When the reaction O-H* + AlMe2(OiPr) → O-AlMe(OiPr)* + CH4 (AlMe2(OiPr) = isopropoxodimethylaluminium) at a full inhibitor layer of bis(dimethylamino)dimethylsilane (bound by SiMe2(NMe2)2 + H* → SiC4H12N* + C2H7N; 2.1 per nm²), less one molecule per cell, on amorphous SiO2 with 4.1 OH per nm² (1.45 nm² cell) is calculated with rev-vdW-DF2//r²SCAN+rVV10 (remark: not checked against measurements; one patch of a glass that a learned potential made; the reference layer relaxed to a lower form; the slab has a lower form), the E_TS relative to the separated reactants is -0.21 eV, the energy barrier with respect to the adsorbed state is 1.20 eV, the ΔE_TS = E_TS(with inhibitor) − E_TS(without inhibitor), best site on each surface is 0.81 eV, the reaction energy from the separated reactants to the adsorbed products is -1.64 eV and the ΔE_rxn (separated reactants → separated products) is -1.58 eV.
When the reaction Ru(PhEt)(Et-chd) → Ru(PhEt)* + Et-chd* (Ru(PhEt)(Et-chd) = (1-ethyl-1,4-cyclohexadiene)(ethylbenzene)ruthenium) at a full inhibitor layer of butanethiol (bound by BuSH → C4H9S* + ½ H2; 5.6 per nm²), less one molecule per cell, on clean TiN (100) facet (1.78 nm² periodic slab model) is calculated with optB88-vdW//r²SCAN+rVV10 (remark: not checked against measurements; a structure isn't fully relaxed; from a constrained structure, not a true saddle; the reference layer relaxed to a lower form), the E_TS relative to the separated reactants is 3.89 eV, the energy barrier with respect to the adsorbed state is 4.78 eV and the ΔE_TS = E_TS(with inhibitor) − E_TS(without inhibitor), best site on each surface is 3.91 eV.
When the reaction CoCp2 → C10H9Co* + H* (by C-H scission; CoCp2 = bis(cyclopentadienyl)cobalt) at a full inhibitor layer of butanethiol (bound by BuSH → C4H9S* + ½ H2; 6.1 per nm²), less one molecule per cell, on clean copper (111) surface (1.48 nm² periodic slab model) is calculated with rev-vdW-DF2//r²SCAN+rVV10 (remark: not checked against measurements), the E_TS relative to the separated reactants is 1.81 eV, the energy barrier with respect to the adsorbed state is 2.21 eV, the ΔE_TS = E_TS(with inhibitor) − E_TS(without inhibitor), best site on each surface is 1.81 eV and the reaction energy from the separated reactants to the adsorbed products is 1.22 eV.
When the reaction Si-H + HCl → Si-Cl + H2 of one molecule with one Si-H bond in hydrogenated a-SiC containing 42 atom % H (Si40C44H60 supercell) (one 1.48 Å bond sampled as typical, leaving H initially bonded to 1 Si, attacked Si lying 1.48 Å from its H neighbour and 1.92, 1.93 and 2.03 Å from its three C neighbours) is calculated with r²SCAN+rVV10 (remark: barely checked against measurements; the glass is a bond-switching model; probably about 0.2 eV too low, to judge by coupled cluster on molecules), the energy of the transition state with respect to the separated reactants (free molecule and glass) is 1.75 eV and the E_a (from the molecule's lowest state next to the bond) is 1.51 eV.
When the reaction O-[C3H9Si]* + MoOCl4 → O-MoOCl3* + [C3H9Si]Cl at a full inhibitor layer of (dimethylamino)trimethylsilane (bound by SiMe3(NMe2) + H* → SiC3H9* + C2H7N; 2.7 per nm²), less one molecule per cell, on amorphous Al2O3 surface with an OH density of 7.2 nm⁻² (1.11 nm² periodic slab model) is calculated with r²SCAN+rVV10 (remark: not checked against measurements; one patch of a glass that a learned potential made; the slab has a lower form), the E_TS relative to the separated reactants is 0.23 eV, the energy barrier with respect to the adsorbed state is 1.06 eV, the reaction energy from the separated reactants to the adsorbed products is -1.24 eV and the ΔE_rxn (separated reactants → separated products) is -0.67 eV.
When the reaction O-H* + Hf(NO3)4 → O-Hf(NO3)3* + HNO3 on hydroxylated monoclinic ZrO2(-111) facet bearing 4.5 bridging OH groups per square nanometer (1.33 nm² periodic slab model) is calculated with ωB97M-V//r²SCAN+rVV10 (remark: r2SCAN+rVV10 missed its lab check on barriers; a higher saddle may lie on the way; a lower path may exist; the saddle may be that of another motion), the E_TS relative to the separated reactants is -2.18 eV.
We ran rev-vdW-DF2 on r²SCAN+rVV10 geometries on the reaction Si-N + NH3 → Si-NH2 + H-N of one molecule with one Si-N bond in hydrogenated a-SiCN containing 21 atom % H (Si46N32C26H28 supercell) (cleavage of one typical 1.86 Å bond between the attacked Si (bonded to 2 N, 2 C) and N (bonded to 3 Si, at 117° and 128° to the cleaved bond)) (remark: barely checked against measurements; the glass is a bond-switching model; this glass's gap and easiest reactions may be those of defects; probably about 0.2 eV too low, to judge by coupled cluster on molecules; a higher saddle may lie on the way; counted from a lower form of the glass) and found that its energy of the transition state with respect to the separated reactants (free molecule and glass) is 2.58 eV.
We ran optB88-vdW//r²SCAN+rVV10 on the reaction [C6H17N2Si]* + Mo(CO)6 → [C6H17N2Si]Mo(CO)5* + CO at a full inhibitor layer of bis(dimethylamino)dimethylsilane (bound by SiMe2(NMe2)2 → SiC6H17N2* + ½ H2; 2.0 per nm²) on clean molybdenum (110) surface (1.54 nm² periodic slab model) (remark: not checked against measurements; an unconfirmed saddle; other bonds change too) and found that its E_TS relative to the separated reactants is 1.42 eV and its energy barrier with respect to the adsorbed state is 2.08 eV.
When the reaction RuO4 → RuO4* (in which the surface's Si-N bond parts) at a full inhibitor layer of octylphosphonic acid (bound by OctPO3H2 + NH2* → PC8H18O3* + NH3; 4.3 per nm²) on amorphous Si3N4 with surface densities of 4.3 NH2 and 4.3 NH per nm² (1.16 nm² periodic slab model) is calculated with optB88-vdW//r²SCAN+rVV10 (remark: not checked against measurements; from a constrained structure, not a true saddle; its edge-sharing tetrahedra may be unusually reactive; one patch of a glass that a learned potential made; the slab has a lower form), the E_TS relative to the separated reactants is 5.01 eV, the energy barrier with respect to the adsorbed state is 5.49 eV and the ΔE_TS = E_TS(with inhibitor) − E_TS(without inhibitor), best site on each surface is 4.82 eV.
When the reaction Si-O + H2O → Si-OH + H-O of one molecule with one Si-O bond in borosilicate glass with an atomic ratio B:Si = 4:15 (modeled as Si30B8O72) (for one 1.62 Å Si–O bond chosen for its low-energy transition state, attacked Si coordinated by 4 O, leaving O by 2 Si, Si–O–Si angle 149°) is calculated with r²SCAN+rVV10 (remark: barely checked against measurements; the glass is a bond-switching model; probably about 0.2 eV too low, to judge by coupled cluster on molecules), the energy of the transition state with respect to the separated reactants (free molecule and glass) is 0.60 eV and the E_a (from the molecule's lowest state next to the bond) is 0.83 eV.
When the reaction Si-O + H2O → Si-OH + H-O of one molecule with one Si-O bond in porous carbon-doped oxide (SiCOH) with a methyl-to-silicon ratio of 2:3 (Si27C18O45H54 supercell) (attack at the Si of one SiO3C1 unit, 1.63 Å bond taken as typical, leaving O shared by 2 Si with a bridging angle of 134°) is calculated with r²SCAN+rVV10 (remark: barely checked against measurements; the glass is a bond-switching model; probably about 0.2 eV too low, to judge by coupled cluster on molecules), the energy of the transition state with respect to the separated reactants (free molecule and glass) is 1.28 eV and the E_a (from the molecule's lowest state next to the bond) is 1.67 eV.
When the reaction O-H* + Ru(tmm)(CO)3 → O-Ru(CO)3(tmm·H)* (Ru(tmm)(CO)3 = tricarbonyl(trimethylenemethane)ruthenium) at a full inhibitor layer of (dimethylamino)trimethylsilane (bound by SiMe3(NMe2) + H* → SiC3H9* + C2H7N; 2.5 per nm²) on amorphous HfO2 surface with an OH density of 6.7 nm⁻² (1.19 nm² periodic slab model) is calculated with rev-vdW-DF2//r²SCAN+rVV10 (remark: not checked against measurements; from a constrained structure, not a true saddle; one patch of a glass that a learned potential made), the E_TS relative to the separated reactants is 1.74 eV, the energy barrier with respect to the adsorbed state is 2.31 eV and the ΔE_TS = E_TS(with inhibitor) − E_TS(without inhibitor), best site on each surface is 1.21 eV.
We ran optB88-vdW//r²SCAN+rVV10 on the reaction Ru(cymene)(chd) → C16H21Ru* + H* (by C-H scission; Ru(cymene)(chd) = (1,3-cyclohexadiene)(p-cymene)ruthenium) at a full inhibitor layer of acetic acid (bound by AcOH → C2H3O2* + ½ H2; 7.6 per nm²) on bare Ru(0001) (1.57 nm² cell) (remark: not checked against measurements; from a constrained structure, not a true saddle; the inhibitors move aside, over an unknown barrier) and found that its E_TS relative to the separated reactants is 4.21 eV, its energy barrier with respect to the adsorbed state is 4.96 eV and its ΔE_TS = E_TS(with inhibitor) − E_TS(without inhibitor), best site on each surface is 5.96 eV.
We ran r²SCAN+rVV10 on the reaction Mo(MeCp)(CO)2(NO) → O* + C8H7MoNO2* (Mo(MeCp)(CO)2(NO) = dicarbonyl(methylcyclopentadienyl)(nitrosyl)molybdenum) at a full inhibitor layer of butanethiol (bound by BuSH → C4H9* + S* + ½ H2; 2.7 per nm²) on clean tungsten (110) surface (1.48 nm² periodic slab model) (remark: not checked against measurements; its electronic state is in doubt; the inhibitors move aside, over an unknown barrier; the top may be a constrained point on the way into the layer) and found that its E_TS relative to the separated reactants is 0.22 eV.
We ran rev-vdW-DF2 on r²SCAN+rVV10 geometries on the reaction Si-F + NH3 → Si-NH2 + HF of one molecule with one Si-F bond in Si36F8O68 model of FSG (SiOF) containing 7 atom % F (at one 1.58 Å bond picked for a low transition state, with the attacked Si bonded to F at 1.58, O at 1.60, O at 1.61 and O at 1.62 Å, and the leaving F to Si at 1.58 Å, the 2nd of 2 such) (remark: barely checked against measurements; the glass is a bond-switching model; other bonds change too; probably about 0.2 eV too low, to judge by coupled cluster on molecules; the highest of 2 saddles) and found that its energy of the transition state with respect to the separated reactants (free molecule and glass) is 0.41 eV and its E_a (from the molecule's lowest state next to the bond) is 0.86 eV.
We ran r²SCAN+rVV10 on the reaction Si-CH3 + H2O → Si-OH + CH4 of one molecule with one Si-CH3 bond in hydrogenated a-SiCN containing 39 atom % H (Si36N22C28H54 supercell) (1.87 Å bond selected for a low-energy activated complex, first shell of 2 N and 2 C for the attacked Si, 3 H and 1 Si for the leaving C, Si–C–neighbor angles 109°, 110°, 114°) (remark: barely checked against measurements; the glass is a bond-switching model; probably about 0.2 eV too low, to judge by coupled cluster on molecules) and found that its energy of the transition state with respect to the separated reactants (free molecule and glass) is 1.33 eV and its E_a (from the molecule's lowest state next to the bond) is 1.91 eV.
When the reaction Ru(EtCp)2 → C14H17Ru* + H* (by C-H scission; Ru(EtCp)2 = bis(ethylcyclopentadienyl)ruthenium) at a full inhibitor layer of aniline (bound by aniline + OH* → C6H6N* + H2O; 3.6 per nm²) on OH-terminated wz-CoO(0001), 5.7 bridge-bonded OH per nm², a model for cobalt's native oxide (1.40 nm² periodic slab model) is calculated with r²SCAN+rVV10 (remark: not checked against measurements; an unconfirmed saddle), the E_TS relative to the separated reactants is 0.94 eV, the energy barrier with respect to the adsorbed state is 1.70 eV and the ΔE_TS = E_TS(with inhibitor) − E_TS(without inhibitor), best site on each surface is 0.84 eV.
When the reaction Si-O + NH3 → Si-NH2 + H-O of one molecule with one Si-O bond in Si4O5N2 glass (arithmetic mean across 3 typical bonds) is calculated with r²SCAN on r²SCAN+rVV10 geometries (remark: barely checked against measurements; a learned potential made the glass; probably about 0.2 eV too low, to judge by coupled cluster on molecules; at some sites the attacked bond doesn't fully break), the energy of the transition state with respect to the separated reactants (free molecule and glass) is 2.53 eV and the E_a (from the molecule's lowest state next to the bond) is 2.25 eV.
When the etch step (*Si)SiCl3 + Cl(g) → *Si• + SiCl4(g) (Cl• breaking the last Si-Si back bond; once the site has reacted with 2 Cl2) on Si0.5Ge0.5(100)-(2×1) with one Cl per dimer atom (in-plane supercell area: 1.22 nm2) is calculated with HSE06-D3(BJ)//r²SCAN+rVV10 (remark: this method missed its lab check on barriers; includes the strain of a crowded layer; one random arrangement of the alloy; semilocal DFT tends to lower or remove radicals' barriers; without the halogen atom's spin-orbit coupling), the transition state energy with respect to the separated reactants is 0.30 eV.
When the reaction Ga-O + H2O → Ga-OH + H-O of one molecule with one Ga-O bond in Ga2O3 glass (arithmetic mean across 3 typical bonds) is calculated with rev-vdW-DF2 on r²SCAN+rVV10 geometries (remark: barely checked against measurements; a learned potential made the glass; probably about 0.2 eV too low, to judge by coupled cluster on molecules; the search is unsure in glasses with a metal; many such bonds gave no path; at some sites the attacked bond doesn't fully break), the energy of the transition state with respect to the separated reactants (free molecule and glass) is 1.54 eV.
When the reaction MoCl5 → MoCl4* + Cl* at a full inhibitor layer of 3-hexyne (bound by hexyne + H* → C6H11*; 2.7 per nm²), less one molecule per cell, on amorphous TiO2 surface with an OH density of 4.1 nm⁻² (1.46 nm² periodic slab model) is calculated with optB88-vdW//r²SCAN+rVV10 (remark: not checked against measurements; an unconfirmed saddle; one patch of a glass that a learned potential made), the E_TS relative to the separated reactants is -1.15 eV, the energy barrier with respect to the adsorbed state is 0.22 eV and the ΔE_TS = E_TS(with inhibitor) − E_TS(without inhibitor), best site on each surface is 0.15 eV.
We ran PBE0-D3(BJ) on r²SCAN+rVV10 geometries on the reaction Si-N + HF → Si-F + H-N of one molecule with one Si-N bond in amorphous Si2N2O (at one 1.75 Å bond picked as typical, with the attacked Si bonded to 2 O and 2 N, and the leaving N to 3 Si at angles of 131° and 132° to the bond) (remark: barely checked against measurements; a learned potential made the glass; probably about 0.2 eV too low, to judge by coupled cluster on molecules) and found that its energy of the transition state with respect to the separated reactants (free molecule and glass) is 1.44 eV and its E_a (from the molecule's lowest state next to the bond) is 1.66 eV.
We ran r²SCAN on r²SCAN+rVV10 geometries on the reaction Si-H + H2 → Si-H + H2 of one molecule with one Si-H bond in hydrogenated amorphous silicon (a-Si:H) containing 10% hydrogen (H12Si108 supercell) (for a typical Si–H bond of 1.5 Å, d(Si–H) = 1.50 Å and d(Si–Si) = 2.33, 2.35, 2.48 Å at the attacked Si, departing H coordinated to 1 Si) (remark: barely checked against measurements; a learned potential made the glass; other bonds change too; some cells of the glass have a lower form; probably about 0.2 eV too low, to judge by coupled cluster on molecules) and found that its energy of the transition state with respect to the separated reactants (free molecule and glass) is 2.49 eV.
When the reaction Hf(NMe2)4 → C8H23HfN4* + H* (by C-H scission; Hf(NMe2)4 = tetrakis(dimethylamido)hafnium) at a full inhibitor layer of (dimethylamino)trimethylsilane (bound by SiMe3(NMe2) + H* → SiC3H9* + C2H7N; 2.5 per nm²) on disordered RuO2 adlayer on Ru(0001) with surface OH coverage of 3.8 per nm² (model of native RuOx on Ru) (1.57 nm² periodic slab model) is calculated with r²SCAN+rVV10 (remark: not checked against measurements; one patch of a glass that a learned potential made), the E_TS relative to the separated reactants is 0.44 eV, the energy barrier with respect to the adsorbed state is 1.16 eV, the ΔE_TS = E_TS(with inhibitor) − E_TS(without inhibitor), best site on each surface is 2.75 eV and the reaction energy from the separated reactants to the adsorbed products is -0.19 eV.